chalcostibite CuSbS2 | r²SCAN+rVV10 | density 4.91 g/cm³ | cohesive energy 3.50 eV/atom; vs lab value: density = 4.95 g/cm³ (chalcostibite)
RbLaHf2O6 (space group Pmc21) | r²SCAN+rVV10 | density 8.13 g/cm³ | energy above competing phases -41 meV/atom | cohesive energy 7.15 eV/atom
Ni2PdBe2 (space group I4/mmm) | r2SCAN | density 8.02 g/cm³ | energy above competing phases 57 meV/atom | cohesive energy 4.57 eV/atom | states at Fermi level 0.46 per eV per atom
LiMnPO4·3H2O (space group #159) | r²SCAN+U+rVV10 | density 2.75 g/cm³ | energy above competing phases 42 meV/atom
LuB (space group Fm-3m) | r2SCAN | density 9.00 g/cm³ | energy above competing phases 755 meV/atom | cohesive energy 5.08 eV/atom | states at Fermi level 0.85 per eV per atom
K2ZrWN4 (space group I-4) | r2SCAN | density 4.56 g/cm³ | energy above competing phases -12 meV/atom | cohesive energy 5.30 eV/atom
NbFeTe2 (space group #14) | r²SCAN+rVV10 | density 7.05 g/cm³ | energy above competing phases 50 meV/atom | cohesive energy 4.54 eV/atom | states at Fermi level 0.27 per eV per atom
ThNiIn (space group P-62m) | r2SCAN | density 10.48 g/cm³ | energy above competing phases -32 meV/atom | cohesive energy 4.85 eV/atom | states at Fermi level 0.51 per eV per atom
monoclinic MnCuO2 | r2SCAN | density 5.54 g/cm³ | energy above competing phases 22 meV/atom | cohesive energy 4.70 eV/atom | states at Fermi level 0.07 per eV per atom; vs lab value: density = 5.3 g/cm³ (crednerite)
RuMnBaP2 (space group #123) | r2SCAN | density 5.72 g/cm³ | energy above competing phases 2 meV/atom | cohesive energy 4.73 eV/atom | states at Fermi level 0.20 per eV per atom
CuMn2Li5P4 (space group #82) | r2SCAN | density 2.96 g/cm³ | cohesive energy 3.27 eV/atom | states at Fermi level 0.225 per eV per atom
Fe5Li3O8 (space group #1) | r2SCAN | density 4.04 g/cm³ | energy above competing phases 48 meV/atom | cohesive energy 4.93 eV/atom
MoAlO4 (space group #12) | r²SCAN+U | density 5.26 g/cm³
IrBaCs (space group #62) | PBE | density 7.27 g/cm³ | energy above competing phases 281 meV/atom | cohesive energy 3.06 eV/atom
ZnCrP (space group #62) | r2SCAN | density 5.43 g/cm³ | energy above competing phases 281 meV/atom | cohesive energy 2.88 eV/atom | states at Fermi level 0.21 per eV per atom
Sb2O5 (space group #82) | r2SCAN | density 4.30 g/cm³ | energy above competing phases 196 meV/atom | cohesive energy 3.98 eV/atom; vs lab value: Sb2O5 (C2/c): density = 6.7 g/cm³, cohesive energy = 4.2 eV per atom
Ca4Rb3Cs5Cl16 (space group #26) | r²SCAN+rVV10 | density 2.85 g/cm³ | energy above competing phases 29 meV/atom | cohesive energy 3.84 eV/atom
RuK2O4 (space group #164) | r2SCAN | density 3.14 g/cm³ | cohesive energy 4.22 eV/atom
NSe2Br3 (space group #5) | r²SCAN+D4 | density 3.95 g/cm³ | energy above competing phases 287 meV/atom
Nb2Zn3K2S9 (space group #1) | r2SCAN | density 2.88 g/cm³ | energy above competing phases 82 meV/atom
AuCuCs2S2 (space group #12) | r²SCAN+rVV10 | density 5.23 g/cm³ | energy above competing phases 20 meV/atom | cohesive energy 3.48 eV/atom
SnZrF6 (space group #225) | r2SCAN | density 3.13 g/cm³ | energy above competing phases 82 meV/atom | cohesive energy 5.13 eV/atom; vs lab value: SnZrF6 (phase not stated): density = 4.21 g/cm³ (298 K)
Sc2Fe (space group I4/mmm) | r2SCAN | density 4.34 g/cm³ | energy above competing phases 110 meV/atom | cohesive energy 4.21 eV/atom | states at Fermi level 0.29 per eV per atom
cubic perovskite TaSrO3 | HSE06 | density 8.06 g/cm³ | energy above competing phases 108 meV/atom
NiLiO2 (space group #59) | r²SCAN+U | density 4.86 g/cm³ | energy above competing phases 8 meV/atom; vs lab value: NiLiO2 (layered, R-3m): density = 4.8 g/cm³ (theoretical (crystallographic) density)
B2 RhGa (space group Pm-3m) | PBE | density 10.24 g/cm³ | energy above competing phases -167 meV/atom | cohesive energy 4.84 eV/atom | states at Fermi level 0.34 per eV per atom
CuSrN (space group #47) | r2SCAN | density 5.26 g/cm³ | energy above competing phases 40 meV/atom | states at Fermi level 0.047 per eV per atom
TlSO3Cl (space group #11) | rev-vdW-DF2 | density 4.63 g/cm³ | energy above competing phases -6 meV/atom
PCl6I (space group #113) | r²SCAN+D4 | density 2.49 g/cm³ | energy above competing phases -23 meV/atom; vs lab value: density = 2.53 g/cm³ (tetragonal, single crystal, X-ray density from lattice constants, X-ray diffraction)
Y3Bi4O8Cl5 (space group P4mm) | r2SCAN | density 6.59 g/cm³ | energy above competing phases 51 meV/atom | cohesive energy 4.84 eV/atom
ReLiO4 (space group #152) | r2SCAN | density 4.20 g/cm³ | energy above competing phases 14 meV/atom | cohesive energy 5.40 eV/atom; vs lab value: ReLiO4 (P-1): density = 4.81 g/cm³
MoCrSr2O6 (space group #225) | r2SCAN | density 5.83 g/cm³ | energy above competing phases -13 meV/atom | cohesive energy 5.75 eV/atom | states at Fermi level 0.21 per eV per atom